{"compound": "rhombohedral Ga1 In1 O4 Zn1", "space_group": "R3m, no. 160", "system": "substitutional Rh impurity at the Ga site, substitution level 1/4", "method": "B1WC", "computed widest gap near the Fermi level [eV]": 1.961, "computed gap between filled and empty levels [eV]": 1.961, "net spin moment of the cell [μB]": 2, "largest spin moment on one atom [μB]": 1.420, "lab value": "undoped Ga1 In1 O4 Zn1 (R-3m): band gap = 3.5 eV (single crystal)"}
{"compound": "Au6Zn8Sn", "space_group": "R-3", "system": "neutral Sn interstitial, 30-atom cell", "method": "DFT-HSE06", "density of states within about 0.4 eV of the Fermi level [states/eV per atom]": 0.192}